Computed values

GGA-PBEsol gives Rb4SeTe [R-3m] (remark: without LO-TO splitting) a highest optical phonon frequency at Γ of 102 1/cm. GGA-PBEsol gives TlCuO₂ [R-3m, No. 166] (remark: without LO-TO splitting) a highest optical phonon frequency at Γ of 615 1/cm. PET-MAD-S 1.6 (machine-learned potential) predicts that Ge₄Sn₂S₄TeSe [Cm, No. 8] (-1% biaxial strain in the (001) plane) (remark: doubtful: it relaxed to a cell whose proportions differ from the given one's by over 8%; without LO-TO splitting) has a highest optical phonon frequency at Γ of 270 1/cm. r²SCAN predicts that Sc₂HgSe₂Te₂ [C2, No. 5] (-1.5% biaxial strain in the (001) plane) (remark: without LO-TO splitting) has a highest optical phonon frequency at Γ of 284 1/cm. SevenNet-0 (machine-learned potential) predicts that Pb₂Cr [I4/mmm, No. 139] (remark: not the ground state; without LO-TO splitting) has a highest optical phonon frequency at Γ of 134 1/cm. r²SCAN predicts that CaAg2Sn [Fm-3m] (remark: without LO-TO splitting) has a highest optical phonon frequency at Γ of 194 1/cm. rVV10 predicts that CdPSe₃ [R-3, No. 148] (remark: without LO-TO splitting) has a highest optical phonon frequency at Γ of 416 1/cm. r²SCAN predicts that AlAuS₂ [I-42d, No. 122] (remark: without LO-TO splitting) has a highest optical phonon frequency at Γ of 445 1/cm. GGA-PBEsol predicts that GaIn₃P₃Sb [R3m, No. 160] (remark: without LO-TO splitting) has a highest optical phonon frequency at Γ of 346 1/cm. r²SCAN gives HgZnMgO₃ [P2/m, No. 10] (+1% uniaxial strain along [001]) (remark: without LO-TO splitting) a highest optical phonon frequency at Γ of 686 1/cm. r²SCAN gives WRbCs₂Cl₆ [Fm-3m, No. 225] (remark: without LO-TO splitting) a highest optical phonon frequency at Γ of 328 1/cm. PBEsol+D3 predicts that CsSnH2Br [Cm] (remark: without LO-TO splitting) has a highest optical phonon frequency at Γ of 1506 1/cm. GGA-PBEsol gives Zn₃Be₂S₄Te [R3m, No. 160] (remark: without LO-TO splitting) a highest optical phonon frequency at Γ of 620 1/cm. GGA-PBEsol predicts that CuLa₂LiO₂Te₂ [P-4m2, No. 115] (remark: without LO-TO splitting) has a highest optical phonon frequency at Γ of 421 1/cm. r²SCAN predicts that SnAlV₄C₂ [P-6m2, No. 187] (remark: without LO-TO splitting) has a highest optical phonon frequency at Γ of 669 1/cm. GGA-PBEsol gives PtNiF₆ [R-3, No. 148] (-1.5% biaxial strain in the (10-10) plane) (remark: without LO-TO splitting) a highest optical phonon frequency at Γ of 565 1/cm. PET-OMat-S (machine-learned potential) predicts that Al₃CuP₂S₂ [P-4m2, No. 115] (remark: without LO-TO splitting) has a highest optical phonon frequency at Γ of 468 1/cm. r²SCAN predicts that NbLi₂SbO₆ [R-3, No. 148] (remark: without LO-TO splitting) has a highest optical phonon frequency at Γ of 847 1/cm. GGA-PBEsol predicts that GaYO₃ [R32, No. 155] (remark: without LO-TO splitting) has a highest optical phonon frequency at Γ of 630 1/cm. r2SCAN+D3(BJ)-ATM predicts that CdSiN₂ [I-42d, No. 122] (remark: without LO-TO splitting) has a highest optical phonon frequency at Γ of 928 1/cm. r²SCAN gives Mg₅CdS₅Se [P3m1, No. 156] (remark: without LO-TO splitting) a highest optical phonon frequency at Γ of 402 1/cm. r²SCAN gives ZrNiCuAl [F-43m] (remark: without LO-TO splitting) a highest optical phonon frequency at Γ of 280 1/cm. HSE06 gives BiLuO₄ [C2/c, No. 15] (on the lattice of ScBiO4) (remark: without LO-TO splitting) a highest optical phonon frequency at Γ of 715 1/cm. r²SCAN predicts that AlPO₄ [P2₁, No. 4] (remark: without LO-TO splitting) has a highest optical phonon frequency at Γ of 1265 1/cm. MACE-MPA-0 (machine-learned potential) predicts that ZnTeO₄ [P2/c, No. 13] (remark: without LO-TO splitting) has a highest optical phonon frequency at Γ of 693 1/cm. r²SCAN gives Cd₃Mg₂S₅ [R-3m, No. 166] (+2% biaxial strain in the (10-10) plane, other dimensions held) (remark: without LO-TO splitting) a highest optical phonon frequency at Γ of 351 1/cm. GGA-PBEsol predicts that Li₂KP [Fm-3m, No. 225] (remark: without LO-TO splitting) has a highest optical phonon frequency at Γ of 284 1/cm. r²SCAN predicts that famatinite-type GaIn₃As₄ (remark: without LO-TO splitting) has a highest optical phonon frequency at Γ of 243 1/cm. GGA-PBEsol gives Ga₂In₃P₂Sb₃ [R3m, No. 160] (remark: without LO-TO splitting) a highest optical phonon frequency at Γ of 310 1/cm. r²SCAN gives CuRuHf₂ [Fm-3m, No. 225] (+1.6% uniaxial strain along [110]) (remark: without LO-TO splitting) a highest optical phonon frequency at Γ of 163 1/cm. GGA-PBEsol gives Rb₂Ca₂SbBi [P4mm, No. 99] (+3% uniaxial strain along [100]) (remark: without LO-TO splitting) a highest optical phonon frequency at Γ of 191 1/cm. HSE06 gives La₂AsTe [R-3m, No. 166] (+0.5% biaxial strain in the (11-20) plane) (remark: without LO-TO splitting) a highest optical phonon frequency at Γ of 174 1/cm.